Simulation summary

(011) Ruddlesden-Popper NaYTiO4 surface (Pbcm, #57), terminated by 2 O, with Na2Y2Ti2O4 beneath, from the bulk band edges | r2SCAN | ionization potential 5.31 eV
(110) PbBiVO5 surface (C2/m, #12), Bi-terminated, with O beneath, from the bulk band edges | r2SCAN | ionization potential 5.39 eV
(010) CsTmCdTe3 surface (Cmcm, #63), terminated by half a layer of Cs, with 2 Te beneath, from the bulk band edges | r2SCAN+rVV10 (remark: 4f levels left out) | ionization potential 2.75 eV
(10-11) MgB9N surface (R-3m, #166), terminated by 3 B, with B beneath, from the bulk band edges | HSE06 | ionization potential 5.46 eV
(101) SrCaMo2O8 surface (I-4m2, #119), Ca-terminated, with 2 O beneath, from the bulk band edges | HSE06 | ionization potential 7.49 eV
(13-1) AgPtF5 surface (C2/c, #15), terminated by half a layer of F, with F, half a layer of F and F beneath, from the bulk band edges | r2SCAN | ionization potential 7.64 eV
(001) RuSi2 surface (Cmce, #64), terminated by half a layer of Si, with Ru beneath, from the bulk band edges | HSE06 | ionization potential 4.50 eV
(10-1) Sr3WO6 surface (P21/c, #14), O-terminated, with O, O and Sr beneath, from the bulk band edges | r2SCAN | ionization potential 5.94 eV
(100) BaMnBiF surface (P4/nmm, #129), BaMnBiF-terminated, with BaMnBiF beneath, from the bulk band edges | r2SCAN+rVV10 | ionization potential 3.46 eV
(20-1) MnCr2Se4 surface (C2/m, #12), Se-terminated, with Cr beneath, from the bulk band edges | r2SCAN | ionization potential 5.41 eV
Cu2HgSiSe4 (I-42m), (001) surface, ending in half a plane of Cu over 2 Se, from the bulk band edges | HSE06 | ionization potential 5.25 eV
CdSiP2 (I-42d), (110) surface, ending in P over CdSi, from the bulk band edges | HSE06 | ionization potential 5.81 eV
(101) tetragonal YOF surface (P4/nmm, #129), F-terminated, with O beneath, from the bulk band edges | HSE06 | ionization potential 5.55 eV
(101) Cu2InGaTe4 surface (I-42m, #121), In-terminated, with Te beneath, from the bulk band edges | r2SCAN+rVV10 | ionization potential 4.72 eV
(010) double perovskite Ca2InNbO6 surface, O-terminated, with O beneath, from the bulk band edges | HSE06 | ionization potential 8.09 eV
(100) La2SiO5 surface (P21/c, #14), O-terminated, with La beneath, from the bulk band edges | HSE06 | ionization potential 5.97 eV
Na3Y(CO3)3 (Ama2), (010) surface, ending in O over O and NaCO, from the bulk band edges | HSE06 | ionization potential 7.32 eV
(100) CaCN2 surface (Pnma, #62), N-terminated, with Ca beneath, from the bulk band edges | HSE06 | ionization potential 5.75 eV
La5Ir2O12 (C2/m), (001) surface, ending in half a plane of Ir over 2 O, from the bulk band edges | r2SCAN | ionization potential 5.30 eV
(010) C2H2AgClN2S2 surface (P212121, #19), H-terminated, with S, N and C beneath, from the bulk band edges | HSE06 | ionization potential 6.14 eV
Li2CoSnS4 (Pc), (011) surface, ending in Li0.5S (out of LiS) over CoS, from the bulk band edges | r2SCAN | ionization potential 5.88 eV
(010) Ca3InN3 surface (Cmcm, #63), Ca-terminated, with Ca2N3 beneath, from the bulk band edges | r2SCAN | ionization potential 3.30 eV
BaCaVO(PO4)2 (P21/c), (100) surface, ending in half a plane of O over half a plane of O and O, from the bulk band edges | HSE06 | ionization potential 8.15 eV
CuInSeS (Cc), (11-1) surface, ending in Cu over Se, from the bulk band edges | r2SCAN | ionization potential 5.16 eV
(011) antiferroelectric PbZrO3 surface, O-terminated, with O and O beneath, from the bulk band edges | r2SCAN | ionization potential 6.16 eV
smithsonite (ZnCO3) (R-3c, #167), (01-18) surface plane, O-terminated, with ZnCO beneath, from the bulk band edges | HSE06 | ionization potential 8.18 eV
(010) In2Se3 surface (Cc, #9), InSe2-terminated, with Se beneath, from the bulk band edges | HSE06 | ionization potential 5.87 eV
(001) Cu2(OH)3Cl surface (P21/m, #11), Cl-terminated, with H beneath, from the bulk band edges | r2SCAN+rVV10 | ionization potential 5.68 eV
LaAsTe (Pnma), (102) surface, ending in half a plane of As over Te, from the bulk band edges | HSE06 | ionization potential 4.76 eV
(001) C12H16AgClN4O6 surface (P-421c, #114), terminated by 2 H, with 2 H (out of H2O2), 2 C (out of C2N2), 2 H, C2O (out of C4O), half a layer of H, 2 C (out of C4O), 2 N (out of C2N2), 2 O (out of H2O2) and AgCl beneath, from the bulk band edges | r2SCAN+rVV10 | ionization potential 4.54 eV
(011) Er6CoBr10 surface (P-1, #2), Br-terminated, with Br (out of ErBr), Br, Er (out of ErBr), Er and ErBr beneath, from the bulk band edges | r2SCAN+rVV10 (remark: 4f levels left out) | ionization potential 4.10 eV
(0001) YAl3C3 surface (P63/mmc, #194), terminated by half a layer of Y, with C beneath, from the bulk band edges | HSE06 | ionization potential 1.92 eV